Computed values

r2SCAN+rVV10 predicts that the reaction AsH3(g) + CH3* → AsH2* + CH4(g) (exchange with a surface group; the molecule's H atom bonds to the surface group's C atom, and the rest of the molecule stays on the surface) at a surface In atom on otherwise clean InSb(110) (a neighbouring Sb bears H, 1.80 nm² cell) has a H-C distance at the transition state (a bond that the reaction forms) of 1.49 Å, a As-H distance at the transition state (a bond that the reaction breaks) of 1.80 Å, a In-C distance at the transition state (a bond that the reaction breaks) of 2.38 Å and a lower bound on the transition state's imaginary frequency of 1185 cm-1.

PBEsol on HSE06 geometries predicts that the Ge_Zr–V_O center in monoclinic ZrO2 (charge -1, spin 1/2, on the O site with 3 Zr at a mean 2.09 Å, about C1 symmetry, nucleus: Zr with 6 O at 2.04 to 2.28 Å, 2.89 Å from the atom with the most spin) (remark: the isotropic part lacks core polarization) has an axial ⁹¹Zr hyperfine coupling b (A∥ = a + 2b) of -10.8 MHz.

DD-r2SCAN gives Cu on Al's site in rhombohedral LaAlO3 [R-3c] (net spin 0 μB at charge +2 and 1 μB at charge +1) (remark: the spin is unsure; a lower electronic state was found; such barriers missed their lab check, and real ones can be far lower) a classical capture barrier from the configuration-coordinate curves (hole capture at charge +1) of 0.05 eV and a Marcus capture barrier (hole capture at charge +1) of 0.06 eV.

PBEsol + non-self-consistent spin-orbit coupling on rescaled r2SCAN geometries gives a free-standing (100) slab, 1.35 nm thick, of cubic HfN [Fm-3m, cubic] (6-layer slab at 300 K, current in the [001] direction) (remark: not checked against measurements) a ballistic conductance per width (Fermi level shifted by -0.2 eV) of 14.8 G₀/nm, a ballistic conductance per width (Fermi level shifted by -0.1 eV) of 14.5 G₀/nm, a ballistic conductance per width (Fermi level shifted by +0.1 eV) of 14.5 G₀/nm and a ballistic conductance per width (Fermi level shifted by +0.2 eV) of 14.8 G₀/nm.

r²SCAN predicts that the Be_Al–Ti_Al center in AlN (energetically preferred configuration in each charge state) (remark: not checked against measurements) has a relaxation volume (charge -1, Fermi level at the valence band top) of 0.3 Å³, a relaxation volume (charge -1, Fermi level at the conduction band bottom) of -6.4 Å³, a slope of the formation energy with tensile biaxial strain in the (001) plane (charge -1, Fermi level at the valence band top) of -175 meV/%, a slope of the formation energy with tensile strain under uniaxial stress along [100] (charge -1, Fermi level at the valence band top, minimum over orientations) of -68 meV/% and a slope of the formation energy with tensile strain under uniaxial stress along [100] (charge -1, Fermi level at the valence band top, maximum over orientations) of -51 meV/%.

rev-vdW-DF2 predicts that Ir(hfac)(CO)2 adsorbed on Ir(211) precovered with 7.7 O per nm² (1.82 nm² cell, hfac: hexafluoroacetylacetonate) (remark: this method missed its lab check on clean surfaces; an adsorbed state may be short-lived; it binds differently on the clean surface) has a change in adsorption energy from the clean surface (positive if weaker) of 2.81 eV.

harmonic transition-state theory on rev-vdW-DF2 predicts that the transfer of one chlorine atom from AlCl3* to the surface, leaving AlCl2*, on Al/Ir-terminated IrAl(110) at an initial coverage of 3.9 Al* per nm² (slab cell with a surface area of 1.02 nm²) (remark: this method missed its lab check on clean surfaces' barriers; it may split as it lands; may be too fast, as any rise to the separated fragments isn't counted) has a log10 of the forward rate constant in s⁻¹ (200 °C) of 6.0, a log10 of the forward rate constant in s⁻¹ (300 °C) of 7.2 and a log10 of the forward rate constant in s⁻¹ (400 °C) of 8.0.

scalar-relativistic CCSD(T) gives an isolated pair of neutral Hf and Hg atoms (lowest electronic state found, head-on collision, by centre-of-mass energy) (remark: not checked against measurements; lacks spin-orbit coupling, which matters here) a distance of closest approach (at 1 eV) of 2.338 Å, a distance of closest approach (at 3 eV) of 2.126 Å, a distance of closest approach (at 10 eV) of 1.841 Å, a distance of closest approach (at 30 eV) of 1.559 Å, a distance of closest approach (at 100 eV) of 1.258 Å and a distance of closest approach (at 300 eV) of 1.010 Å.

PBEsol gives the band of the P-P stretch of PH2 bonded to P (one mode per cell) at the reacting site after the step PH3(g) + H* → PH2* + H2(g) (at a surface P atom; with one H on each dimer) on H-terminated In0.5Ga0.5P(001)-(2×2) (1.3 nm² per periodic cell) (remark: the product may have lower forms) a harmonic wavenumber of 459 cm-1.

PBEsol gives the band of the Mo-F stretch of F bonded to Mo and W (4 modes per cell) at the reacting site after the step WF6 → WF5* + F* on pristine Mo(110) (1.1 nm² per periodic cell) (remark: such values missed their lab check in r2SCAN+rVV10; the product may have lower forms) a harmonic wavenumber (intensity-weighted mean) of 347 cm-1.

ωB97X-D3(BJ) gives gaseous Co(CO)2(NO)(NMe3)⁺ (doublet, cation of: dicarbonyl(nitrosyl)(trimethylamine)cobalt) a largest C-Co-N angle of 109 degrees and a N-Co-N angle of 134 degrees.

r2SCAN+rVV10 gives Zn cluster with 4 atoms on Cu(100) (energetically preferred 3D or upright adsorption geometry) a shortest Zn-Zn distance within the cluster of 2.52 Å, a shortest distance to a surface Cu atom of 2.43 Å, a net Bader charge on the cluster of 0.38 e, a net Hirshfeld spin moment on the cluster of 0.0 μB and an adhesion energy against the free cluster frozen in this shape (positive if bound) of 5.56 eV.

rev-vdW-DF2 predicts that a bilayer of H-MoSTe (Te-Mo-S from the bottom) on H-MoSTe (S-Mo-Te from the bottom) in AbA BcB stacking (stacking listed bottom to top, anions in uppercase) (remark: not checked against measurements; sensitive to the choice of valence shells) has an interlayer spacing between the facing atomic planes of 3.601 Å.

PBEsol predicts that Ge-decorated (21-31) twin boundary in hcp Ru (A = 0.93 nm² per solute) (remark: the same calculation in r2SCAN missed its lab check) has a segregation energy from a substitutional site in bulk Ru (negative if bound) (most stable site) of -1.08 eV.

HSE06 ΔSCF on r2SCAN+rVV10 geometries predicts that an O atom (bonded to H and C; donating an H bond to F) of intact adsorbed HCOOH on ZnO(10-10) (wurtzite), fluorinated, 11.9 F per square nanometre (adsorbed at a surface density of 0.75 × 10¹⁴ per cm²) (remark: its lab check passed, but had no case like this; the surface is metastable, as it has a lower form; at best metastable, as a reacted form is lower) has a core-level O 1s binding energy (from the vacuum level of the adsorbate-free surface, calibrated to one measured line) of 540.56 eV and a core-level O 1s binding-energy shift (relative to the substrate's own line) of 3.31 eV.

LAK on r2SCAN geometries predicts that an H atom (neighbours Ga at 1.55 Å (which has 3 O); nearest O at 2.48 and 2.49 Å) at an O vacancy with one H 3.9 Å away (charge 0; as H on metal; the missing O was bonded to 2 Ga and 1 Zn; the metals nearest to the vacant site are Zn at 1.4 Å, Ga at 1.9 Å, Ga at 2.3 Å, Zn at 3.1 Å and Zn at 3.7 Å) in amorphous multicomponent oxide with In, Ga and Zn cations in a mole ratio of 1:3:2 (remark: a learned potential made the glass; this form is never the stable one in HSE06) has a net s spin on the atom (in its PAW sphere) of 0.000 electrons.